Simulation summary

NbWGe$_{2}$Si$_{2}$ (#38), (010)-oriented surface, slab thickness = 4.7 Å by DFT (PBE) → electron work function 4.44 eV